First-principles data

Task: estimate the r²SCAN result for WFeGe (F-43m, #216).
Answer: magnetic moment 0.0 Bohr magnetons per atom

Q: What does r2SCAN+rVV10 give for PtSiS (P213, #198)?
A: The magnetic moment is 0.0 Bohr magnetons per atom.